Simulation summary

| Crystal | Symmetry | System | Functional | Remark | Result |
|---|---|---|---|---|---|
| ordered Ta₀.₅Nb₀.₅Te₄ | P422, No. 89 | - | PBE | - | volume per atom 31 Å³ per atom |
| La₄LuO₁₂Sc₃ | P1̄, No. 2 | +1.5% shear strain between [010] and [100] | PBEsol | - | strain energy 0.761 meV atom⁻¹; shear stress τ 1.212 GPa |
| cobalt triantimonide | Im3̄, No. 204 | - | r2SCAN | - | min. optical phonon freq. at Γ (imag. as negative) 81.95 cm-1 |
| InB5N6 | P-62m | at 2 GPa | rev-vdW-DF2 | doubtful | directionally averaged hole effective mass (harmonic mean) 0.749 m0 |
| ordered PtS₀.₅Se₁.₅ | - | two-dimensional (2D) nanosheet, +1.2% biaxial strain in its plane | PBEsol | - | strain energy 3.263 meV atom⁻¹; average in-plane stress (tensile positive) 1.153 N/m |
| ordered YTa₀.₅Nb₀.₅O₄ | C2, No. 5 | - | PBEsol | without LO-TO splitting | ω_max(Γ) 802 cm-1 |
| MoSTe | R3m, No. 160 | +1% uniaxial strain along [1-100] | r2SCAN+D3(BJ) | - | min. optical phonon freq. at Γ (imag. as negative) 164.6 cm-1 |
| CaO₆Sc₂Zr | P4/mmm, No. 123 | - | PBE0 | - | calculated band gap 3.3 eV |